Computed values

The reaction Si-O + HBr → Si-Br + H-O of one molecule with one Si-O bond in porous organosilicate glass (SiCOH) with two methyl groups to three Si (modelled as Si27C18O45H54) (at one 1.61 Å bond picked as typical, with the attacked Si bonded to 4 O, and the leaving O to 2 Si at an angle of 143° to the bond, with the molecule beside it, before it reacts) was studied in r²SCAN+rVV10 (remark: the glass is a bond-switching model), where its net atomic charge on the attacked Si (Bader) equals 3.27 e, its q_Bader(leaving O) equals -1.64 e, its Bader charge of the bromine from the molecule equals -0.23 e and its Bader charge of the transferred hydrogen equals 0.23 e.